Crystal & Space group & System & Theory & Result \\
\hline
Li7TaO6 & No. 146 & +1.5% axial strain in the [0001] direction & LDA & mean atomic volume 8.8 Å^3/atom \\
K2ClBr & No. 166 & - & r²SCAN & effective mass of electrons 0.42 mₑ \\